Computed values

## CaFeC in P4/nmm, (101) surface, 12.6 Å film
DFT-HSE06 results
calculated band gap: 0.00 eV

## Zn3S2Se in P6_3mc, no. 186, Ga substitutional on Zn (GaZn) (next to 3 S and 1 Se), 1 in 24
DFT-r2SCAN results
remark: doubtful
substitution energy: 1.71 eV

## SrNiGe3 in I4mm, (100) surface, 6.5 Å film
r2SCAN+rVV10 results
surface energy: 1.01 J/m2

## In3Pd2Sr2 in C2/m, no. 12
DFT-r2SCAN results
density of states within about 0.4 eV of the Fermi level: 0.486 states/eV per atom